| Compound | Case | Functional | Remark | Result |
|---|---|---|---|---|
| amorphous MgSiO3 | one Ne atom, at one cell's lowest site, centred 2.33 Å from the nearest atom of the undisturbed glass, closest contact Ne to O 2.54 Å | rev-vdW-DF2 on r2SCAN+rVV10 geometries | not checked against measurements; a learned potential made the glass | E$_{sol}$ (vs. free gas, < 0 if bound) 0.25 eV |
| intact Si–O bond near the interface of monoclinic-phase HfO$_{2}$(001) on amorphous SiO$_{2}$ | 0.6 Å into the amorphous SiO2 from interface 1, total charge 0, reaction: Si-O + a free H atom → Si• + H-O | LC-ωPBE | one path at one site in one model; the bonds that change differ from those named; the path may cross electronic states; not checked against measurements | E$_{TS}$ − E(neutral site) − E(free H atom) 0.67 eV |